Calculated properties

F on O's site in amorphous In-Ga oxide (In:Ga = 1:1), at an O site originally bonded to Ga at 1.82 Å, Ga at 2.01 Å, In at 2.16 Å, In at 2.20 Å, Fermi level at the conduction band minimum, against ½F2 and ½O2 by DFT-r2SCAN (remark: a learned potential made the glass; not checked against measurements; one site in one model) => formation energy (charge +1) -1.15 eV
Ta(CH3OH)(CH3O)2(NH)/ε-TaN(10-11) (N-terminated surface) by r2SCAN+rVV10//rev-vdW-DF2 (remark: the same calculation in rev-vdW-DF2 missed its lab check) => formation energy (against Ta(s), CH4(g), H2O(g), NH3(g) and H2(g)) -3.01 eV
surface-bound SiClCH3 on silicon-terminated C54-TiSi2(111) by r2SCAN+rVV10//rev-vdW-DF2 (remark: the same calculation in rev-vdW-DF2 missed its lab check) => formation energy (against CH4(g), SiH4(g), HCl(g) and H2(g)) -1.12 eV
cyclo[C(C)CHCHCHCH]* on Ru(0001) by rev-vdW-DF2 (remark: this method missed its lab check) => formation energy (against CH4(g) and H2(g)) 5.16 eV
atomic hydrogen on the (111) surface of iridium precovered with 1.2 ethylcyclopentadienyl groups per square nanometer, 1.61 nm² cell by rev-vdW-DF2 (remark: this method missed its lab check on clean surfaces) => formation energy (against H2(g)) -0.35 eV
PH adsorbed on the Si-terminated Mo3Si(110) surface by r2SCAN+rVV10//rev-vdW-DF2 (remark: the same calculation in rev-vdW-DF2 missed its lab check) => formation energy (against PH3(g) and H2(g)) -1.33 eV
CH3CCHCH adsorbed on Si-terminated PtSi(011) (axes b < a < c) by r2SCAN+rVV10//rev-vdW-DF2 (remark: the same calculation in rev-vdW-DF2 missed its lab check) => formation energy (against CH4(g) and H2(g)) 3.58 eV
CH2NC(ads) on Mo(111) by rev-vdW-DF2 (remark: this method missed its lab check) => formation energy (against CH4(g), NH3(g) and H2(g)) 1.90 eV
interstitial H in non-crystalline In-Ga oxide of metal ratio In:Ga = 1:2, mean over sites, Fermi level at the conduction band minimum, against ½H2 by HISS (remark: a learned potential made the glass; not checked against measurements; some of its traps are shallow in r2SCAN, and may ionise in a larger cell) => formation energy (charge -1) 0.33 eV
Hf(N(CH3)2)3(NH2) adsorbed on Hf/N-terminated HfN(100) by r2SCAN+rVV10//rev-vdW-DF2 (remark: the same calculation in rev-vdW-DF2 missed its lab check) => formation energy (against Hf(s), CH4(g), NH3(g) and H2(g)) -0.27 eV
SiHN(CH3)2 adsorbed on the Si-terminated CoSi2(111) surface by optB88-vdW//rev-vdW-DF2 (remark: the same calculation in rev-vdW-DF2 missed its lab check) => formation energy (against CH4(g), NH3(g), SiH4(g) and H2(g)) 0.32 eV
an interstitial N2 molecule in amorphous In-Ga oxide (In:Ga = 2:1), at a site beside a void where it rests at charge 0 as an N2 molecule, with N bonded to no metal, and N bonded to no metal, Fermi level at the conduction band minimum, against N2 gas by DD-PBE0 (remark: a learned potential made the glass; not checked against measurements; without dispersion; one site in one model) => formation energy (charge 0) 2.43 eV
F_O in low-density a-InGaZnO4 (4.75 g/cm³), at an O site originally bonded to Ga at 1.80 Å, Zn at 1.91 Å, Zn at 2.10 Å, Fermi level at the conduction band minimum, against ½F2 and ½O2 by DFT-r2SCAN (remark: a learned potential made the glass; not checked against measurements; one site in one model; in a larger cell the conduction band may take its electrons) => formation energy (charge -1) 0.69 eV
CH2C(CH)CH adsorbed on Ru/Si-terminated CsCl-type RuSi(110) by optB88-vdW//rev-vdW-DF2 (remark: the same calculation in rev-vdW-DF2 missed its lab check) => formation energy (against CH4(g) and H2(g)) 5.13 eV
atomic O adsorbed on Rh(211) precovered with 15.0 O per nm², 1.07 nm² cell by rev-vdW-DF2 (remark: this method missed its lab check on clean surfaces; the search may have missed a lower arrangement of the layer) => formation energy (against H2O(g) and H2(g)) 1.96 eV, change in adsorption energy from the clean surface (positive if weaker) 1.87 eV
SiH3SiH2SiH2 adsorbate on the Ni/Si-terminated NiSi(111) facet by RPBE//rev-vdW-DF2 (remark: the same calculation in rev-vdW-DF2 missed its lab check) => formation energy (against SiH4(g) and H2(g)) -0.12 eV
V_O near the a-HfO2/a-SiO2 interface, 5.5 Å into the amorphous HfO2 from interface 1, at a site bonded to 3 Hf, Fermi level at the VBM of amorphous HfO2, against O2 molecules by DFT-r2SCAN (remark: one site in one model; not checked against measurements) => formation energy (charge +1) 3.00 eV, formation energy (charge 0) 6.61 eV
Me-amd adsorbed on Ni(111), Me-amd: N,N'-dimethylacetamidinate by r2SCAN+rVV10//rev-vdW-DF2 (remark: the same calculation in rev-vdW-DF2 missed its lab check) => formation energy (against CH4(g), NH3(g) and H2(g)) 3.42 eV
AlH3Cl adsorbed on Al-terminated Al3Ti(110) by optB88-vdW//rev-vdW-DF2 (remark: the same calculation in rev-vdW-DF2 missed its lab check; some starts fell apart, so it may be short-lived) => formation energy (against Al(s), HCl(g) and H2(g)) -2.27 eV
SiN(CH3)2(ads) on W(110) by r2SCAN+rVV10//rev-vdW-DF2 (remark: the same calculation in rev-vdW-DF2 missed its lab check) => formation energy (against CH4(g), NH3(g), SiH4(g) and H2(g)) -0.48 eV
N_O in amorphous In-Ga-Zn-O (In:Ga:Zn = 1:1:4), at an O site originally bonded to Zn at 1.90 Å, Zn at 1.91 Å, In at 2.07 Å, Fermi level at the conduction band minimum, against ½N2 and ½O2 by HSE06 (relaxed in HSE06) (remark: a learned potential made the glass; not checked against measurements, and a related check on crystals missed; one site in one model; may include the glass's own relaxation) => formation energy (charge 0) 4.43 eV, formation energy (charge -1) 3.68 eV
intact N2 molecule in the interstitial space of amorphous In–Ga–Zn oxide (In/Ga/Zn = 5/1/3), at a site beside a void where it rests at charge 0 as an N2 molecule, with N bonded to Zn at 2.18 Å, and N bonded to In at 2.53 Å, Fermi level at the conduction band minimum, against N2 gas by DFT-HSE06 (remark: a learned potential made the glass; not checked against measurements; without dispersion; one site in one model) => formation energy (charge 0) 1.81 eV
N_O in amorphous In-Ga-Zn-O (In:Ga:Zn = 1:2:1), at an O site originally bonded to Ga at 1.82 Å, Ga at 1.87 Å, In at 2.08 Å, Fermi level at the conduction band minimum, against ½N2 and ½O2 by HISS (remark: a learned potential made the glass; not checked against measurements, and a related check on crystals missed; one site in one model) => formation energy (charge +1) 7.10 eV, formation energy (charge -1) 3.87 eV
SiI2OC(CH3)(CHC(CH3)(O)) adsorbed on Si-terminated MnP-type RhSi(011) (axes b < a < c) by optB88-vdW//rev-vdW-DF2 (remark: the same calculation in rev-vdW-DF2 missed its lab check) => formation energy (against CH4(g), H2O(g), SiH4(g), HI(g) and H2(g)) -0.10 eV
Ta(N(CH3)2)3 adsorbed on the Si-terminated TaSi2(10-12) surface by r2SCAN+rVV10//rev-vdW-DF2 (remark: the same calculation in rev-vdW-DF2 missed its lab check) => formation energy (against Ta(s), CH4(g), NH3(g) and H2(g)) 2.91 eV
interstitial O in non-crystalline In-Zn oxide of metal ratio In:Zn = 1:5, at a site where it rests at charge 0 as a peroxide ion, with O bonded to Zn at 1.96 Å, Zn at 2.01 Å, Zn at 2.17 Å, and O bonded to Zn at 2.05 Å, In at 2.20 Å, Fermi level at the conduction band minimum, against ½O2 by DFT-r2SCAN (remark: a learned potential made the glass; not checked against measurements, and a related check on crystals missed; a single hole may be bound too weakly; one site in one model; a lower form of another sort isn't counted) => formation energy (charge -1) 0.60 eV
O interstitial in amorphous In-Ga-Zn-O (In:Ga:Zn = 3:1:2), at a site where it rests at charge 0 as a peroxide ion, with O bonded to In at 2.15 Å, In at 2.17 Å, and O bonded to Zn at 2.00 Å, In at 2.26 Å, Fermi level at the conduction band minimum, against ½O2 by DD-PBE0 (remark: a learned potential made the glass; not checked against measurements, and a related check on crystals missed; a single hole may be bound too weakly; one site in one model) => formation energy (charge -1) 0.26 eV
N-doped amorphous In-Zn-O (one N_O, In:Zn = 1:1), at an O site originally bonded to Zn at 1.92 Å, Zn at 1.96 Å, Zn at 2.04 Å, In at 2.21 Å, Fermi level at the conduction band minimum, against ½N2 and ½O2 by HISS (remark: a learned potential made the glass; not checked against measurements, and a related check on crystals missed; one site in one model; includes a lasting rearrangement of the glass) => formation energy (charge +1) 5.03 eV
F_i in amorphous Ga2O3, at a site where it rests at charge -1 as a fluoride ion, with F bonded to Ga at 1.96 Å, Ga at 2.24 Å, Fermi level at the conduction band minimum, against ½F2 by HSE06 (relaxed in HSE06) (remark: a learned potential made the glass; not checked against measurements; one site in one model) => formation energy (charge -1) -4.13 eV
N-doped amorphous Ga-Zn-O (one N_O, Ga:Zn = 1:5), at an O site originally bonded to Zn at 1.85 Å, Zn at 1.94 Å, Zn at 2.02 Å, Zn at 2.44 Å, Fermi level at the conduction band minimum, against ½N2 and ½O2 by DD-PBE0 (remark: a learned potential made the glass; not checked against measurements, and a related check on crystals missed; one site in one model; includes a lasting rearrangement of the glass) => formation energy (charge -1) 2.87 eV
interstitial O in amorphous In-Ga-Zn oxide (In:Ga:Zn = 3:2:1), at a site where it rests at charge 0 as a peroxide ion, with O bonded to In at 2.13 Å, In at 2.27 Å, and O bonded to In at 2.23 Å, In at 2.25 Å, In at 2.34 Å, Fermi level at the conduction band minimum, against ½O2 by DD-PBE0 (remark: a learned potential made the glass; not checked against measurements, and a related check on crystals missed; a single hole may be bound too weakly; one site in one model) => formation energy (charge -1) 0.11 eV
interstitial H near the interface of SiO2 on 4H-SiC(1-100), 5.6 Å into the amorphous SiO2 from interface 2, bonded to 1 O at charge +1, bonded to 1 Si at charge -1, Fermi level at the VBM of 4H-SiC, against H2 molecules by DFT-HSE06 (remark: one site in one model; the H stays a proton, with its electrons on the stack's own atoms; not checked against measurements) => formation energy (charge 0) 2.14 eV